DFT results

At the transition-state theory on r2SCAN+rVV10 level, the reaction Ti-O + CH3OH → Ti-OCH3 + H-O of one molecule with one Ti-O bond in amorphous-phase TiO2 (attack on Ti bonded to 6 O, cleaving one typical 1.97 Å bond to O that links 3 Ti, at 102° and 145° to that bond) (remark: not checked against measurements; a learned potential made the glass; other bonds change too; includes the molecule's move from another atom, where it may react more easily; the attacked bond doesn't fully break; no tunnelling or back reaction) shows a log10 prefactor (s⁻¹, incl. ZPE term, 25 °C) of 13.9, a log10 prefactor (s⁻¹, incl. ZPE term, 400 °C) of 13.5 and a log10 prefactor (s⁻¹, incl. ZPE term, 900 °C) of 13.5. At the transition-state theory on r2SCAN+rVV10 level, the reaction Si-Si + HCl → Si-Cl + H-Si of one molecule with one Si-Si bond in amorphous SiO_x network with stoichiometry x = 1.5 (represented by Si44O66) (at a 2.31 Å bond chosen as representative, where the Si under attack is bound to 1 O and 3 Si and the departing Si to 3 O and 1 Si, the latter's back bonds at 105°, 111° and 116° to the bond) (remark: not checked against measurements; the glass is a bond-switching model; other bonds change too; no tunnelling or back reaction) shows a log10 prefactor (s⁻¹, incl. ZPE term, 900 °C) of 13.0. At the transition-state theory on r2SCAN+rVV10 level, the reaction Si-C + H2S → Si-SH + H-C of one molecule with one Si-C bond in hybrid organosilica glass (SiCOH) with CH2 substituted for one in four bridging oxygens (simulation cell Si32C16O48H32) (1.85 Å bond selected for a low-energy activated complex, first shell of 2 O and 2 C for the attacked Si, 2 H and 2 Si for the leaving C, Si–C–neighbor angles 106°, 111°, 114°) (remark: not checked against measurements; the glass is a bond-switching model; no tunnelling or back reaction) shows a log10 prefactor (s⁻¹, incl. ZPE term, 900 °C) of 12.1. According to transition-state theory on r2SCAN+rVV10, the reaction Si-O + CH3OH → Si-OCH3 + H-O of one molecule with one Si-O bond in porous low-k organosilicate glass (SiCOH) with two methyl groups per three Si atoms (simulated as Si27C18O45H54) (attack at Si bearing 3 O and 1 C, leaving O attached to 2 Si with a bond angle of 138°, at one 1.63 Å bond selected for a low-energy product) (remark: not checked against measurements; the glass is a bond-switching model; the highest of 2 saddles; a higher saddle may lie on the way; no tunnelling or back reaction) has a log10 prefactor (s⁻¹, incl. ZPE term, 900 °C) of 11.4. According to transition-state theory on r2SCAN+rVV10, the reaction Si-Si + H2S → Si-SH + H-Si of one molecule with one Si-Si bond in hydrogenated amorphous silicon carbide (SiC:H) with 42% H (modelled as Si40C44H60) (at one 2.4 Å bond picked for a low transition state, with the attacked Si bonded to 3 C and 1 Si, and the leaving Si to 3 C and 1 Si at angles of 96°, 101° and 118° to the bond) (remark: not checked against measurements; the glass is a bond-switching model; other bonds change too; no tunnelling or back reaction) has a log10 prefactor (s⁻¹, incl. ZPE term, 900 °C) of 12.6. At the transition-state theory on r2SCAN+rVV10 level, the reaction Si-Si + HCl → Si-Cl + H-Si of one molecule with one Si-Si bond in silicon-rich hydrogenated amorphous silicon nitride (SiN:H) with 13% H (modelled as Si52N56H16) (at one 2.44 Å bond picked as typical, with the attacked Si bonded to 3 N and 1 Si, and the leaving Si to 3 N and 1 Si at angles of 90°, 114° and 119° to the bond) (remark: not checked against measurements; the glass is a bond-switching model; no tunnelling or back reaction) shows a log10 prefactor (s⁻¹, incl. ZPE term, 25 °C) of 13.5, a log₁₀ k (k in s⁻¹, from the reactant complex, 400 °C) of 12.8, a log10(r/s⁻¹) for the per-bond rate r at 400 °C and an equilibrium gas pressure of 1 bar of -24.8, a log10 prefactor (s⁻¹, incl. ZPE term, 400 °C) of 13.3, a log₁₀ k (k in s⁻¹, from the reactant complex, 900 °C) of 13.0 and a log10(r/s⁻¹) for the per-bond rate r at 900 °C and an equilibrium gas pressure of 1 bar of -12.1. According to transition-state theory on r2SCAN+rVV10, the reaction Si-O + NH3 → Si-NH2 + H-O of one molecule with one Si-O bond in amorphous-phase TiSi2O6 (for one 1.64 Å Si–O bond chosen for a low-energy transition state, attacked Si bonded to 4 O, leaving O bonded to 1 Si and 1 Ti with a bond angle of 140°) (remark: not checked against measurements; a learned potential made the glass; other bonds change too; includes the molecule's move from another atom, where it may react more easily; rough, as the saddle's unstable mode wasn't resolved; no tunnelling or back reaction) has a log10 prefactor (s⁻¹, incl. ZPE term, 25 °C) of 11.9, a log10 prefactor (s⁻¹, incl. ZPE term, 400 °C) of 12.0 and a log10 prefactor (s⁻¹, incl. ZPE term, 900 °C) of 12.0. According to transition-state theory on r2SCAN+rVV10, the reaction Si-O + HCl → Si-Cl + H-O of one molecule with one Si-O bond in amorphous SiO2 of low density (at one 1.62 Å bond picked for a low transition state, with the attacked Si bonded to 4 O, and the leaving O to 2 Si at an angle of 123° to the bond) (remark: not checked against measurements; the glass is a bond-switching model; the attacked bond doesn't fully break; no tunnelling or back reaction) has a log10 prefactor (s⁻¹, incl. ZPE term, 25 °C) of 12.2, a log₁₀ k (k in s⁻¹, from the reactant complex, 400 °C) of 4.6, a log10(r/s⁻¹) for the per-bond rate r at 400 °C and an equilibrium gas pressure of 1 bar of 0.8, a log10 prefactor (s⁻¹, incl. ZPE term, 400 °C) of 11.7, a log₁₀ k (k in s⁻¹, from the reactant complex, 900 °C) of 7.5 and a log10(r/s⁻¹) for the per-bond rate r at 900 °C and an equilibrium gas pressure of 1 bar of 2.9. At the transition-state theory on r2SCAN+rVV10 level, the reaction Ge-O + HCl → Ge-Cl + H-O of one molecule with one Ge-O bond in amorphous-phase GeO2 (at one Ge–O–Ge linkage of 136°, 1.74 Å breaking bond selected for a low-energy final state, target Ge bonded to 4 O, leaving O to 2 Ge) (remark: not checked against measurements; a learned potential made the glass; the attacked bond doesn't fully break; no tunnelling or back reaction) shows a log10 prefactor (s⁻¹, incl. ZPE term, 900 °C) of 12.1. At the transition-state theory on r2SCAN+rVV10 level, the reaction Si-F + H2S → Si-SH + HF of one molecule with one Si-F bond in FSG dielectric (SiOF) with [F] = 7 at.% (Si36F8O68) (evaluated at one typical 1.58 Å bond, with the attacked Si centre forming one Si–F bond (1.58 Å) and three Si–O bonds (1.61, 1.61, 1.61 Å), and the displaced F linked to 1 Si) (remark: not checked against measurements; the glass is a bond-switching model; no tunnelling or back reaction) shows a log10 prefactor (s⁻¹, incl. ZPE term, 900 °C) of 13.1. According to transition-state theory on r2SCAN+rVV10, the reaction S-S + CH3OH → S-OCH3 + H-S of one molecule with one S-S bond in amorphous-phase GeS2 (one 2.06 Å site chosen for a low transition-state energy, attacked S having 1 S and 1 Ge nearest neighbours, leaving S having 1 S and 1 Ge, at an angle of 93° to the bond) (remark: not checked against measurements; a learned potential made the glass; other bonds change too; the highest of 2 saddles; a higher saddle may lie on the way; no tunnelling or back reaction) has a log10 prefactor (s⁻¹, incl. ZPE term, 900 °C) of 12.7. According to transition-state theory on r2SCAN+rVV10, the reaction Si-Si + H2 → Si-H + H-Si of one molecule with one Si-Si bond in amorphous SiO_x network with stoichiometry x = 1.75 (represented by Si40O70) (at a 2.35 Å bond chosen as representative, where the Si under attack is bound to 3 O and 1 Si and the departing Si to 3 O and 1 Si, the latter's back bonds at 105°, 112° and 116° to the bond) (remark: not checked against measurements; the glass is a bond-switching model; other bonds change too; no tunnelling or back reaction) has a log10 prefactor (s⁻¹, incl. ZPE term, 25 °C) of 9.4, a log₁₀ k (k in s⁻¹, from the reactant complex, 400 °C) of -11.4, a log10(r/s⁻¹) for the per-bond rate r at 400 °C and an equilibrium gas pressure of 1 bar of -14.5, a log10 prefactor (s⁻¹, incl. ZPE term, 400 °C) of 9.6, a log₁₀ k (k in s⁻¹, from the reactant complex, 900 °C) of -2.5 and a log10(r/s⁻¹) for the per-bond rate r at 900 °C and an equilibrium gas pressure of 1 bar of -5.7. According to transition-state theory on r2SCAN+rVV10, the reaction Ge-Ge + NH3 → Ge-NH2 + H-Ge of one molecule with one Ge-Ge bond in amorphous-phase GeSe (at one 2.5 Å bond picked for a low transition state, with the attacked Ge bonded to 4 Ge, and the leaving Ge to 3 Se and 1 Ge at angles of 92°, 93° and 148° to the bond) (remark: not checked against measurements; a learned potential made the glass; a higher saddle may lie on the way; no tunnelling or back reaction) has a log10 prefactor (s⁻¹, incl. ZPE term, 25 °C) of 15.5, a log₁₀ k (k in s⁻¹, from the reactant complex, 400 °C) of 7.5, a log10(r/s⁻¹) for the per-bond rate r at 400 °C and an equilibrium gas pressure of 1 bar of -4.9, a log10 prefactor (s⁻¹, incl. ZPE term, 400 °C) of 14.1, a log₁₀ k (k in s⁻¹, from the reactant complex, 900 °C) of 10.0 and a log10(r/s⁻¹) for the per-bond rate r at 900 °C and an equilibrium gas pressure of 1 bar of -0.6. According to transition-state theory on r2SCAN+rVV10, the reaction Se-Se + HBr → Se-Br + H-Se of one molecule with one Se-Se bond in amorphous-phase GeSe2 (at one 2.36 Å bond picked as typical, with the attacked Se bonded to 1 Ge and 1 Se, and the leaving Se to 1 Se and 1 Ge at an angle of 101° to the bond) (remark: not checked against measurements; a learned potential made the glass; other bonds change too; no tunnelling or back reaction) has a log10 prefactor (s⁻¹, incl. ZPE term, 900 °C) of 11.9. According to transition-state theory on r2SCAN+rVV10, the reaction Si-CH3 + H2S → Si-SH + CH4 of one molecule with one Si-CH3 bond in organosilicate glass (SiCOH) with one methyl group to three Si (modelled as Si30C10O55H30) (at one 1.84 Å bond picked for a low transition state, with the attacked Si bonded to 3 O and 1 C, and the leaving C to 3 H and 1 Si at angles of 111°, 111° and 111° to the bond) (remark: not checked against measurements; the glass is a bond-switching model; no tunnelling or back reaction) has a log10 prefactor (s⁻¹, incl. ZPE term, 900 °C) of 11.6. At the transition-state theory on r2SCAN+rVV10 level, the reaction Sn-O + H2O → Sn-OH + H-O of one molecule with one Sn-O bond in amorphous SnO2 (at one 2.22 Å bond picked as typical, with the attacked Sn bonded to 7 O, and the leaving O to 3 Sn at angles of 113° and 139° to the bond) (remark: not checked against measurements; a learned potential made the glass; other bonds change too; the attacked bond doesn't fully break; no tunnelling or back reaction) shows a log10 prefactor (s⁻¹, incl. ZPE term, 25 °C) of 12.9, a log10 prefactor (s⁻¹, incl. ZPE term, 400 °C) of 13.2 and a log10 prefactor (s⁻¹, incl. ZPE term, 900 °C) of 13.4.